DFT results

With HSE06, we obtain for a (110) slab of Ta$_{3}$W (t ≈ 9 Å, outermost W atoms replaced with Re) a work function of 4.77 eV.

With WC, we obtain for the V$_{4}$Cr$_{2}$Mn$_{3}$ (10$\bar{1}$0) surface in No. 164 (film thickness 13.9 Å) a work function of 3.77 eV.

Calculations on a neutral vacancy on the Ni sublattice (next to 10 Ni and 2 Ru) in RuNi$_{8}$ in No. 139 (27-atom supercell) with PBEsol yield a density of states within about 0.4 eV of the Fermi level of 1.505 states/eV per atom, a spin polarisation near the Fermi level of -26.46 %, a net spin moment of the cell of 16.03 μB and a largest spin moment on one atom of 1.026 μB.

With HSE06, we obtain for a neutral F interstitial defect in FrRb$_{2}$Ag$_{3}$As$_{2}$ in No. 166 (32-site supercell, all Δμ = 0 relative to the elemental phases) (remark: doubtful: it includes the strain energy of another functional's geometry) a formation energy of -2.40 eV.

With MACE-MPA-0 (machine-learned potential), we obtain for the (010) surface of W2Si in Fddd (8.4 Å film) a surface energy of 2.43 J/m².

With r2SCAN+D3(BJ)-ATM, we obtain for the (100) surface of Ga3NPSb in Imm2 (5.5 Å film) a density of states within about 0.2 eV of the Fermi level of 0.158 states/eV per atom.

Calculations on a Te-on-Se substitution in YScSe$_{2}$ in No. 166 (sublattice concentration 1/14) with AM05 yield a density of states within about 0.4 eV of the Fermi level of 0.576 states/eV per atom.

Calculations on La3Ni7Cu2 in C2/m with r²SCAN yield a formation energy of -0.25 eV per atom.

Calculations on cobalt metal in No. 191 with r²SCAN yield a magnetic moment of 1.79 μB per atom. Measurements on Co (P63/mmc) find a saturation moment per atom of 1.715 μB (extrapolated to 0 K).

Calculations on the (100) surface of rutile GeO2 in P42/mnm (6.6 Å film) with r²SCAN yield an ionization energy of 8.89 eV.

With RS-DDH, we obtain for Sn substituting for P in Cs3BP2 in C2/c (1 in 8) (remark: doubtful) a calculated widest gap near the Fermi level of 1.301 eV.

With HSE06, we obtain for the (100) surface of La2Ni2Sn in P4/mbm (3.7 Å film) (remark: doubtful: it includes the strain energy of another functional's geometry) a surface energy of 1.06 J/m².

Calculations on the InSnBi (11$\bar{2}$0) surface in No. 156 (film thickness 5.1 Å) with r²SCAN yield a mean distance to the nearest neighbour of 2.956 Å, a distance between the film's outermost nuclei of 3.266 Å and a shortest distance between two atoms of 2.932 Å.

Calculations on a F-on-O substitution (next to 2 Ge and 1 Pd) in a sheet of Pd$_{2}$GeO$_{6}$ (sublattice concentration 1/30) with PBEsol yield a substitution energy of -0.61 eV.

Calculations on a neutral H interstitial defect in michenerite (PdBiTe) (24-site supercell, all Δμ = 0 relative to the elemental phases) with rev-vdW-DF2 yield a formation energy of 0.55 eV.

Calculations on a neutral vacancy on the Cl sublattice (2-fold site) in KAgCl$_{3}$ in No. 15 (30-atom supercell) with PBEsol (remark: doubtful) yield a net spin moment of the cell of 1 μB.

Calculations on In substituting for Pd in Ti3PdAl2 in Cmmm (1 in 6) with HSE06 yield a density of states within about 0.4 eV of the Fermi level of 0.699 states/eV per atom.

Calculations on the XA-type Mn$_{2}$CoGa (110) surface (film thickness 6.0 Å) with HISS (remark: doubtful) yield a work function of 4.52 eV.

Calculations on an Y-on-La substitution in LaCoIn$_{5}$ in No. 123 (sublattice concentration 1/4) with r²SCAN yield a lattice constant a of 4.611 Å, a lattice constant c of 7.596 Å, a mean distance from the doped site to its 12 nearest neighbours of 3.256 Å and a change in volume per atom of -1.519 %.

With HSE06, we obtain for a neutral Pd vacancy in LaPd3S4 in Pm-3n (32-atom cell, from the pure elements) (remark: doubtful: it includes the strain energy of another functional's geometry) a formation energy of 0.86 eV.

Calculations on a neutral vacancy on the Al sublattice (next to 6 Al, 3 Ga and 3 Zn) in Zn$_{2}$Ga$_{2}$Al$_{3}$ in No. 2 (28-atom supercell) with PBEsol yield a density of states within about 0.4 eV of the Fermi level of 0.377 states/eV per atom.

With r2SCAN+SOC, we obtain for a neutral vacancy on the Ag sublattice in MgAgF$_{4}$ in No. 14 (24-atom supercell) (remark: doubtful: the average over energy may be far from the value at the Fermi level itself, and can even change the other way) a density of states within about 0.4 eV of the Fermi level of 0.246 states/eV per atom.

Calculations on In$_{2}$Ga$_{3}$PSb$_{4}$ in No. 160 with r²SCAN yield a volume of 29.6 Å³ per atom.

With r²SCAN, we obtain for a neutral Se-on-Sb antisite (site 2 of 2) in Sc$_{5}$Sb$_{4}$Se in No. 71 (30-atom supercell) a density of states within about 0.4 eV of the Fermi level of 0.346 states/eV per atom.